Calculated properties

Al6P2As3Sb (No. 8) by DFT (PBEsol) (remark: doubtful) -> conduction-band effective mass 0.27 mₑ
ordered GeTe0.75S0.25 (No. 160) by DFT (PBE) (remark: doubtful: the gap is so narrow that the bands may be inverted) -> conduction-band effective mass 0.25 mₑ
ZrSSe (No. 156), nanosheet, 2 layers thick by DFT (r2SCAN) -> conduction-band effective mass 0.48 mₑ
Al4ZnMgSe8 (No. 216) by PBEsol+U -> conduction-band effective mass 0.42 mₑ
InScO3 (No. 161) by DFT (LDA) -> conduction-band effective mass 0.40 mₑ
ZrSnSSe3 (Cm), sheet, 2 layers by PBE+D3(BJ) -> conduction-band effective mass 0.60 mₑ
Ti4Pb2CaSrO12 (No. 139) by DFT (r2SCAN) (remark: doubtful) -> conduction-band effective mass 0.67 mₑ
TiZrPbSnO6 (No. 25) by DFT (PBEsol) (remark: doubtful) -> conduction-band effective mass 0.49 mₑ